First-principles data

[DFT-PBEsol] L10 NiPd [P4/mmm], (110) surface, 5.7 Å film: γ_surf = 2.12 J/m2